Relaxed structures from a DFT study of Cu on Ga's site at the perfect screw dislocation in GaAs (F-43m)

They can include metastable forms and reference structures, such as a clean host or a free molecule. Learned potentials proposed many of the starting structures, and made any amorphous part.

The defect in the dipole's cell (As288CuGa287), relaxed in r2SCAN:
576
Lattice="21.2493 -19.6576 2.0034 20.655 19.6576 -2.0062 0 0 16.0337" pbc="T T T"
Ga 30.108 10.234 -0.98
As 27.778 9.466 -0.758
Ga 13.838 6.895 -0.673
As 13.84 9.347 -0.74
As 25.46 6.194 -0.567
Ga 16.152 10.183 -0.594
Ga 23.121 10.263 -0.569
As 16.148 12.636 -0.556
Ga 25.429 13.557 -0.596
As 18.51 6.123 -0.502
Ga 20.817 6.967 -0.488
As 20.809 9.421 -0.528
As 23.114 12.718 -0.508
Ga 18.454 13.475 -0.472
Ga 18.538 3.672 -0.357
As 18.434 15.928 -0.323
Ga 20.732 16.78 -0.295
Ga 40.717 0.395 0.033
As 20.659 19.23 -0.029
Ga 5.79 0.483 0.112
As 25.699 -3.657 0.385
Ga 14.124 -2.955 0.382
As 5.69 2.922 0.384
Ga 35.992 3.608 0.42
Ga 28.047 -2.917 0.567
As 33.669 2.742 0.571
Ga 8.005 3.699 0.619
As 11.855 -3.883 0.692
As 8.011 6.164 0.733
As 30.402 -6.935 0.849
Ga 11.813 -6.297 0.769
Ga 31.296 6.944 0.889
As 10.336 9.41 0.983
As 31.291 9.402 0.971
As 9.461 -6.97 1.115
Ga 10.33 6.951 1.063
Ga 32.702 -6.065 1.192
As 28.954 6.212 1.197
Ga 12.662 10.203 1.209
As 12.728 2.784 1.331
Ga 28.89 3.777 1.259
Ga 26.613 10.281 1.287
As 32.587 -3.61 1.387
As 15.017 6.091 1.376
Ga 24.293 7.003 1.449
As 17.322 9.38 1.427
As 24.294 9.456 1.419
As 26.617 12.741 1.36
Ga 14.963 13.464 1.428
Ga 7.041 -2.768 1.526
Ga 15.03 3.635 1.522
As 21.986 6.157 1.525
Ga 17.33 6.926 1.477
Ga 19.632 10.219 1.476
As 19.623 12.673 1.526
Ga 21.93 13.514 1.521
As 4.742 -3.642 1.583
Ga 34.939 -2.964 1.578
As 26.617 2.933 1.575
As 10.714 -0.569 1.661
As 19.709 2.848 1.683
Ga 22.007 3.703 1.666
As 21.899 15.966 1.678
As 34.826 -0.5 1.949
Ga 12.948 0.37 1.919
Ga 26.659 0.505 1.938
As 17.505 -0.456 2.026
As 24.398 -0.401 1.999
Ga 2.281 0.436 2.003
Ga 19.796 0.401 1.975
Ga 37.164 0.356 2.02
As 6.96 -0.334 2.094
As 20.006 -16.811 2.291
Ga 22.309 -15.957 2.306
As 22.203 -3.69 2.293
Ga 17.571 -2.907 2.276
Ga 24.514 -2.855 2.337
As 22.284 -13.504 2.442
As 19.924 -6.989 2.442
Ga 22.236 -6.147 2.447
As 15.27 -3.754 2.403
As 37.16 2.806 2.383
Ga 4.536 3.732 2.405
Ga 17.63 -12.744 2.487
Ga 24.595 -12.665 2.516
As 17.621 -10.286 2.539
As 24.592 -10.209 2.546
Ga 19.936 -9.446 2.49
Ga 15.28 -6.208 2.536
As 15.311 -13.585 2.581
As 26.909 -6.909 2.605
As 29.347 -3.581 2.611
Ga 10.613 -2.915 2.611
Ga 26.904 -9.359 2.68
As 9.177 3.013 2.72
Ga 32.518 3.622 2.728
Ga 12.967 -9.481 2.752
As 12.968 -7.032 2.769
Ga 29.224 -6.033 2.774
As 32.477 6.088 2.821
Ga 30.113 10.241 3.03
Ga 9.078 0.608 3.067
As 11.524 6.111 3.135
As 33.903 -7.007 3.193
Ga 8.289 -6.101 3.184
As 30.143 2.984 3.191
Ga 11.525 3.645 3.229
Ga 13.84 6.925 3.334
Ga 27.78 6.996 3.254
As 13.829 9.384 3.262
As 27.786 9.452 3.256
As 8.316 -3.631 3.36
Cu 31.54 -2.844 3.406
As 25.462 6.192 3.448
Ga 16.147 10.196 3.411
Ga 23.116 10.255 3.439
As 16.14 12.651 3.444
Ga 25.424 13.548 3.404
As 18.502 6.112 3.505
Ga 20.81 6.959 3.521
As 20.805 9.413 3.478
As 23.111 12.709 3.497
Ga 18.448 13.485 3.536
As 36.196 -3.741 3.564
Ga 3.543 -2.836 3.646
As 16.218 2.808 3.586
Ga 25.462 3.745 3.594
Ga 38.496 -2.912 3.693
As 23.172 2.883 3.691
Ga 18.527 3.657 3.651
As 18.423 15.94 3.68
Ga 20.722 16.789 3.714
As 38.442 -0.457 3.947
As 3.389 -0.396 3.988
As 20.965 -0.429 3.998
As 27.786 -0.394 3.997
Ga 16.266 0.37 3.97
Ga 23.243 0.434 3.968
Ga 40.736 0.398 3.998
Ga 29.894 0.736 3.972
As 20.637 19.238 3.988
As 13.938 -0.484 4.07
Ga 5.655 0.439 4.074
Ga 33.843 0.382 4.122
As 23.482 -16.773 4.286
Ga 18.82 -16.005 4.324
As 18.736 -3.73 4.294
Ga 21.037 -2.88 4.267
Ga 18.761 -6.184 4.44
As 25.687 -3.652 4.41
Ga 14.079 -2.928 4.388
As 5.712 2.907 4.392
As 18.799 -13.547 4.47
As 25.765 -13.473 4.526
Ga 21.113 -12.703 4.454
As 21.103 -10.246 4.497
Ga 23.419 -9.407 4.533
As 16.451 -7.025 4.526
As 23.406 -6.95 4.478
Ga 28.033 -2.885 4.467
As 31.693 -0.695 4.533
Ga 35.997 3.643 4.451
Ga 14.151 -12.768 4.634
Ga 16.458 -9.479 4.56
Ga 25.722 -6.113 4.563
Ga 28.079 -12.647 4.698
As 14.144 -10.316 4.705
As 28.083 -10.196 4.703
As 11.745 -3.666 4.677
As 33.693 2.801 4.651
Ga 7.999 3.835 4.678
As 30.424 -6.94 4.833
Ga 11.759 -6.15 4.769
As 7.99 6.256 4.755
Ga 30.407 -9.392 4.93
Ga 31.294 6.931 4.897
As 10.342 9.419 4.988
As 31.289 9.393 4.975
As 9.452 -6.952 5.13
Ga 10.335 6.963 5.067
Ga 32.777 -6.227 5.202
As 32.79 -3.824 5.203
As 28.964 6.165 5.222
Ga 28.935 3.712 5.342
Ga 12.67 10.186 5.253
Ga 26.603 10.282 5.287
As 12.721 2.733 5.368
As 15.011 6.072 5.377
As 17.321 9.375 5.428
As 24.289 9.451 5.427
As 26.601 12.735 5.367
Ga 7.06 -2.811 5.499
Ga 15.028 3.609 5.536
As 21.983 6.155 5.533
Ga 17.324 6.918 5.484
Ga 24.289 6.998 5.461
Ga 19.632 10.218 5.481
As 19.628 12.675 5.527
Ga 14.983 13.442 5.457
Ga 21.937 13.52 5.525
As 4.746 -3.657 5.582
Ga 35.038 -2.994 5.613
As 26.626 2.911 5.599
Ga 9.042 0.555 5.673
As 19.706 2.847 5.689
Ga 22.004 3.702 5.675
As 21.91 15.975 5.678
As 35.145 -0.522 5.949
As 17.502 -0.464 5.973
As 6.833 -0.391 6.024
As 24.371 -0.401 6.022
Ga 2.277 0.437 6.045
Ga 19.785 0.399 5.95
Ga 37.376 0.372 6.022
Ga 26.639 0.469 5.96
Ga 12.852 0.329 6.133
As 20.004 -16.811 6.292
Ga 22.308 -15.963 6.307
As 22.197 -3.693 6.312
Ga 17.561 -2.912 6.271
As 22.287 -13.508 6.447
As 15.261 -3.763 6.383
Ga 24.502 -2.849 6.356
As 37.199 2.811 6.385
Ga 4.532 3.728 6.386
Ga 17.636 -12.731 6.499
Ga 24.599 -12.666 6.524
Ga 19.938 -9.441 6.502
As 19.923 -6.986 6.456
Ga 15.277 -6.217 6.531
Ga 22.235 -6.148 6.46
As 15.322 -13.561 6.607
As 17.624 -10.276 6.553
As 24.59 -10.213 6.553
As 26.904 -6.935 6.607
As 29.251 -3.675 6.614
Ga 12.962 -9.485 6.727
Ga 26.91 -9.39 6.679
As 12.959 -7.031 6.716
As 9.171 2.868 6.652
Ga 29.234 -6.13 6.776
Ga 10.61 -3.016 6.823
Ga 32.44 3.638 6.772
As 32.463 6.102 6.845
Ga 30.106 10.232 7.035
As 31.702 -0.666 7.053
As 10.698 -0.591 7.082
As 11.508 6.102 7.138
Ga 8.267 -6.11 7.202
Ga 31.626 -3.108 7.17
Ga 11.48 3.641 7.203
Ga 27.766 7.016 7.242
As 33.921 -7.027 7.261
As 30.129 2.835 7.295
Ga 13.841 6.885 7.342
As 13.846 9.335 7.272
As 27.776 9.462 7.25
As 8.272 -3.654 7.398
Ga 16.157 10.174 7.423
Ga 23.119 10.265 7.446
Ga 25.428 13.559 7.415
As 18.508 6.122 7.513
As 25.46 6.184 7.454
Ga 20.815 6.967 7.529
As 20.808 9.421 7.486
As 16.159 12.627 7.459
As 23.113 12.72 7.507
Ga 18.464 13.472 7.546
As 36.236 -3.763 7.609
Ga 3.558 -2.825 7.646
As 16.24 2.814 7.603
Ga 25.47 3.732 7.611
Ga 38.524 -2.914 7.723
As 23.168 2.885 7.701
Ga 18.536 3.671 7.659
As 18.448 15.927 7.696
Ga 20.743 16.782 7.723
Ga 33.846 0.312 7.888
As 38.468 -0.463 8.014
As 3.485 -0.382 8.001
As 20.915 -0.425 8.009
As 27.781 -0.409 7.996
Ga 16.43 0.379 7.973
Ga 23.2 0.436 7.978
Ga 40.743 0.401 8.039
As 20.666 19.232 7.988
As 14.189 -0.506 8.057
Ga 5.789 0.482 8.127
As 23.475 -16.77 8.295
Ga 18.841 -15.99 8.335
As 18.717 -3.724 8.302
Ga 21.018 -2.876 8.275
Ga 29.998 0.524 8.339
Ga 18.75 -6.18 8.449
As 25.696 -3.668 8.413
Ga 14.122 -2.955 8.397
As 5.689 2.921 8.399
Ga 35.986 3.611 8.441
As 18.812 -13.538 8.477
As 25.766 -13.474 8.537
Ga 21.122 -12.698 8.46
As 21.109 -10.244 8.504
Ga 23.423 -9.407 8.543
As 16.438 -7.016 8.537
As 23.411 -6.953 8.486
Ga 28.017 -2.841 8.495
Ga 14.135 -12.746 8.649
Ga 16.448 -9.473 8.571
Ga 25.729 -6.124 8.572
As 33.68 2.731 8.612
Ga 8.004 3.695 8.636
Ga 28.074 -12.633 8.742
As 14.125 -10.285 8.716
As 28.08 -10.185 8.731
As 11.853 -3.884 8.707
As 8.011 6.159 8.75
Ga 11.811 -6.299 8.784
Ga 30.416 -9.416 8.949
As 30.414 -6.955 8.859
Ga 31.287 6.96 8.907
As 10.338 9.394 9.003
As 31.292 9.415 8.99
As 9.46 -6.972 9.129
Ga 10.331 6.936 9.081
Ga 32.735 -6.184 9.223
As 28.944 6.242 9.213
Ga 12.674 10.156 9.234
As 32.732 -3.71 9.323
As 12.727 2.783 9.348
Ga 28.951 3.815 9.273
Ga 26.609 10.289 9.294
As 15.018 6.087 9.395
As 17.325 9.374 9.445
As 24.293 9.459 9.433
As 26.615 12.746 9.371
Ga 7.04 -2.768 9.541
Ga 15.03 3.631 9.54
As 21.985 6.158 9.542
Ga 17.331 6.921 9.495
Ga 24.293 7.005 9.463
Ga 19.635 10.217 9.493
As 19.627 12.67 9.545
Ga 14.987 13.435 9.452
Ga 21.934 13.515 9.538
As 4.74 -3.64 9.596
Ga 35.055 -2.953 9.606
As 26.663 2.9 9.593
As 10.714 -0.569 9.676
As 19.706 2.85 9.702
Ga 22.003 3.704 9.684
As 21.903 15.966 9.699
As 34.945 -0.498 9.926
Ga 12.948 0.369 9.936
Ga 26.617 0.431 9.946
As 17.497 -0.455 10.048
As 24.347 -0.402 10.017
Ga 2.286 0.437 10.021
Ga 19.786 0.404 10.001
Ga 37.255 0.368 10.021
As 6.957 -0.334 10.111
As 20.015 -16.807 10.304
Ga 22.316 -15.953 10.321
As 22.196 -3.696 10.31
Ga 17.567 -2.906 10.295
As 15.267 -3.753 10.421
Ga 24.499 -2.847 10.351
As 37.184 2.812 10.391
Ga 4.537 3.73 10.422
As 22.288 -13.499 10.458
Ga 17.632 -12.742 10.503
Ga 24.6 -12.663 10.532
Ga 19.936 -9.446 10.506
As 19.922 -6.99 10.458
Ga 22.234 -6.15 10.463
As 15.315 -13.583 10.601
As 17.621 -10.285 10.556
As 24.596 -10.206 10.563
As 26.914 -6.91 10.624
Ga 15.279 -6.205 10.554
As 29.269 -3.635 10.639
Ga 10.613 -2.914 10.627
Ga 26.911 -9.365 10.696
As 9.176 3.011 10.738
Ga 32.488 3.65 10.728
Ga 12.968 -9.475 10.77
As 12.968 -7.026 10.786
Ga 29.249 -6.109 10.804
As 32.483 6.111 10.836
Ga 30.03 0.608 10.912
Ga 30.112 10.256 11.044
Ga 9.076 0.606 11.084
As 33.93 -7.056 11.226
Ga 8.289 -6.098 11.198
As 30.137 3.019 11.235
Ga 11.524 3.641 11.248
As 11.523 6.106 11.156
Ga 27.767 7.035 11.253
As 13.833 9.371 11.294
As 27.78 9.481 11.268
As 8.316 -3.629 11.375
Ga 31.586 -2.967 11.354
Ga 13.842 6.914 11.358
Ga 16.152 10.185 11.433
Ga 25.427 13.548 11.421
As 18.502 6.112 11.524
As 25.463 6.194 11.457
Ga 20.811 6.96 11.537
As 20.807 9.414 11.496
Ga 23.118 10.257 11.455
As 16.146 12.639 11.472
As 23.113 12.71 11.515
As 36.231 -3.767 11.597
As 16.217 2.809 11.606
Ga 25.476 3.739 11.568
Ga 18.454 13.48 11.557
Ga 38.528 -2.915 11.719
Ga 3.546 -2.836 11.664
As 23.179 2.889 11.704
Ga 18.525 3.658 11.67
As 18.429 15.935 11.71
Ga 20.727 16.787 11.737
As 27.93 -0.34 11.935
As 38.465 -0.461 11.975
As 3.387 -0.397 12.009
As 20.963 -0.425 12.024
Ga 16.265 0.372 11.992
Ga 23.238 0.442 11.993
Ga 33.96 0.36 12.049
Ga 40.755 0.398 12.024
As 20.634 19.236 12.02
As 13.937 -0.482 12.089
Ga 5.654 0.439 12.093
As 31.731 -0.595 12.225
As 23.484 -16.772 12.302
Ga 18.838 -15.998 12.339
As 18.736 -3.727 12.311
Ga 21.036 -2.876 12.284
As 25.698 -3.644 12.412
Ga 14.079 -2.926 12.407
As 5.711 2.906 12.411
As 18.807 -13.542 12.485
As 25.764 -13.475 12.544
Ga 21.12 -12.697 12.471
As 21.108 -10.241 12.512
As 16.454 -7.02 12.543
As 23.413 -6.944 12.492
Ga 18.763 -6.181 12.456
Ga 28.009 -2.792 12.495
Ga 36.015 3.639 12.456
Ga 14.154 -12.756 12.648
Ga 16.462 -9.474 12.576
Ga 23.423 -9.402 12.55
Ga 25.731 -6.106 12.584
As 33.71 2.782 12.612
Ga 28.077 -12.655 12.716
As 14.149 -10.306 12.722
As 28.078 -10.204 12.724
As 11.745 -3.661 12.694
Ga 7.999 3.833 12.697
Ga 11.76 -6.144 12.786
As 7.989 6.254 12.774
As 30.413 -6.973 12.873
Ga 31.293 6.957 12.898
Ga 30.405 -9.427 12.955
As 10.337 9.415 13.016
As 31.292 9.412 12.99
As 9.452 -6.942 13.147
Ga 10.334 6.959 13.089
Ga 32.771 -6.316 13.22
As 28.953 6.229 13.221
As 32.799 -3.9 13.29
Ga 28.917 3.795 13.256
Ga 12.663 10.19 13.275
Ga 26.603 10.287 13.309
As 12.721 2.734 13.388
As 15.012 6.072 13.401
As 24.29 9.453 13.444
As 26.602 12.738 13.388
Ga 7.062 -2.811 13.517
As 21.984 6.157 13.55
Ga 17.325 6.917 13.503
Ga 24.291 7.001 13.468
As 17.323 9.374 13.451
Ga 19.634 10.217 13.499
As 19.63 12.673 13.549
Ga 14.971 13.444 13.47
Ga 21.939 13.518 13.544
As 4.749 -3.658 13.6
Ga 35.072 -2.985 13.616
As 26.64 2.936 13.592
Ga 15.028 3.609 13.558
Ga 9.041 0.556 13.691
As 19.707 2.849 13.706
Ga 22.005 3.705 13.684
As 21.913 15.973 13.699
Ga 26.718 0.491 13.888
As 17.506 -0.461 13.995
As 35.14 -0.522 13.959
As 6.834 -0.391 14.042
As 24.433 -0.39 14.018
Ga 19.789 0.401 13.975
Ga 37.385 0.366 14.045
Ga 2.275 0.436 14.07
Ga 12.851 0.33 14.152
As 20.012 -16.811 14.309
Ga 22.313 -15.962 14.325
As 22.209 -3.683 14.321
Ga 17.564 -2.909 14.289
As 15.264 -3.759 14.401
Ga 24.517 -2.842 14.364
As 37.201 2.806 14.398
Ga 4.532 3.728 14.405
As 22.289 -13.507 14.465
Ga 17.64 -12.731 14.514
Ga 24.6 -12.665 14.542
Ga 19.941 -9.438 14.518
As 19.929 -6.982 14.471
Ga 15.28 -6.212 14.548
Ga 22.241 -6.141 14.474
As 15.326 -13.564 14.617
As 17.627 -10.275 14.569
As 24.59 -10.211 14.571
As 26.899 -6.933 14.627
As 29.216 -3.663 14.626
Ga 12.966 -9.475 14.741
Ga 26.909 -9.389 14.7
As 12.962 -7.023 14.732
As 9.171 2.869 14.67
Ga 32.515 3.657 14.718
Ga 29.225 -6.125 14.81
Ga 10.611 -3.015 14.842
As 31.707 -0.657 14.755
As 32.469 6.115 14.841
As 10.697 -0.59 15.101
Ga 8.268 -6.107 15.222
Ga 31.571 -3.1 15.213
As 30.129 3.01 15.231
Ga 11.479 3.643 15.222
As 11.508 6.104 15.158
As 33.903 -7.02 15.3
Ga 27.768 7.022 15.264
As 8.273 -3.652 15.417
Ga 29.802 0.649 15.375
As 36.205 -3.764 15.638
As 16.242 2.815 15.621
Ga 25.457 3.746 15.589
Ga 38.5 -2.918 15.74
Ga 3.56 -2.827 15.666
As 23.169 2.885 15.71
Ga 33.817 0.333 15.886
As 3.487 -0.384 16.021
As 20.949 -0.421 16.021
As 27.796 -0.439 16.032
Ga 16.429 0.38 15.991
Ga 23.248 0.436 15.985
As 14.188 -0.505 16.075
As 38.433 -0.469 16.055
As 23.475 -16.771 16.316
As 18.727 -3.72 16.318
Ga 21.031 -2.872 16.29
Ga 18.845 -15.992 16.351
As 18.811 -13.539 16.493
Ga 21.122 -12.698 16.478
As 21.109 -10.244 16.52
As 23.409 -6.95 16.501
Ga 18.755 -6.176 16.464
As 25.765 -13.474 16.555
Ga 16.453 -9.47 16.586
Ga 23.422 -9.405 16.561
As 16.442 -7.013 16.552
Ga 25.725 -6.117 16.594
Ga 14.145 -12.74 16.658
As 14.129 -10.28 16.729
As 28.077 -10.182 16.75
Ga 28.073 -12.629 16.76
Ga 30.408 -9.394 16.968
